DFT results

tetragonal ordered CdSe0.25Te0.75 (space group P-4m2) by rSCAN (remark: doubtful: it includes the strain energy of another functional's geometry) -> heat of formation -0.59 eV atom⁻¹
orthorhombic NO2SrTa (space group Ama2) by MACE-MPA-0 (machine-learned potential) -> heat of formation -2.53 eV atom⁻¹